Calculated properties

Pb2LuOsO6 (P21/c); r²SCAN; energy of formation -1.88 eV/atom
PH4Cl5 (No. 8); r2SCAN+D4; energy of formation -0.56 eV/atom
InBi2Te4 (No. 166); r2SCAN+rVV10; energy of formation -0.28 eV/atom
EuMgPt (Pnma); r²SCAN; energy of formation -0.88 eV/atom
CaBaSi2O6 (No. 15); r²SCAN; energy of formation -3.23 eV/atom
Ag3WO3F3 (R3); r²SCAN; energy of formation -1.65 eV/atom
NiReSbO6 (P42nm); r²SCAN; energy of formation -1.51 eV/atom
Ti2BeO4 (No. 216); PBE; energy of formation -2.78 eV/atom
FeHfP (No. 189); r²SCAN; energy of formation -0.97 eV/atom
In6SmSb (No. 63); r²SCAN; energy of formation -0.30 eV/atom
HeNiO2 (No. 166); r2SCAN+rVV10; energy of formation -0.67 eV/atom
(C12H8Cl)Cl (No. 2); HSE06+D3; energy of formation 0.05 eV/atom
CuKSe (No. 129); HSE06; energy of formation -0.77 eV/atom
InBa2O3Br (No. 129); r2SCAN+rVV10; energy of formation -2.55 eV/atom
Ni2Ta9S6 (P-62m); r²SCAN; energy of formation -0.84 eV/atom
FeZn3N3 (No. 6); r²SCAN; energy of formation -0.02 eV/atom
Zn2Ta (No. 194); r²SCAN; energy of formation -0.16 eV/atom
Li2CaCr2F8 (P422); r2SCAN+U; energy of formation -3.15 eV/atom
InLiSe2 (No. 115); r²SCAN; energy of formation -1.05 eV/atom
WI3 (No. 193); r2SCAN+U+rVV10; energy of formation -0.23 eV/atom
RuFeSr2O6 (No. 148); r2SCAN+U; energy of formation -2.29 eV/atom
TaCoSb (F-43m); PBE; energy of formation -0.11 eV/atom
Cs2P4O11 (No. 5); r²SCAN; energy of formation -2.31 eV/atom
MgNiF5 (C2/c); r2SCAN+U; energy of formation -2.66 eV/atom
Li7AsF4 (No. 123); r²SCAN; energy of formation -2.29 eV/atom
rutile-type ZnF2; r²SCAN; energy of formation -2.59 eV/atom; vs experiment: formation enthalpy = -764.4 kJ/mol (298 K, fluorine bomb calorimetry)
V3B4P (No. 187); PBE; energy of formation -0.80 eV/atom
Os9Ta3Lu4 (No. 221); r²SCAN; energy of formation -0.23 eV/atom
Cr2CuLiO4 (No. 164); r2SCAN+U; energy of formation -2.08 eV/atom
TaEuN2 (No. 227); r²SCAN; energy of formation -1.35 eV/atom
RbInO2 (R-3m); r2SCANh; energy of formation -1.73 eV/atom
KTlPo (F-43m); PBE; energy of formation -0.55 eV/atom